First-principles data

Calculations on the hydrogen interstitial (Hᵢ) in cubic ordered Ga₀.₂₅Al₀.₇₅P [P-43m] (ordered phase of the alloy) with DD-RSH-CAM yield a nearest-neighbour H–P distance, charge state +1 of 1.41 angstrom and a nearest-neighbour H–Al distance, charge state -1 of 1.95 angstrom.
With LAK on r2SCAN geometries, we obtain for a Ga atom (neighbours O at 1.80, 1.83 and 1.87 Å; H at 1.64 Å; nearest metal Zn at 3.12 Å; 1.64 Å from the defect) at an O vacancy holding one H (charge +1; as H on metal; the missing O was bonded to 3 In and 1 Ga; nearest metals Ga at 1.9 Å, In at 2.3 Å, In at 2.5 Å, In at 2.8 Å and In at 3.5 Å) in amorphous InGaZnO_x (In/Ga/Zn molar ratio 10/1/1) (remark: such values missed their lab check; a learned potential made the glass) a C_Q(⁷¹Ga) of -8.7 MHz and an EFG asymmetry parameter η of 0.46.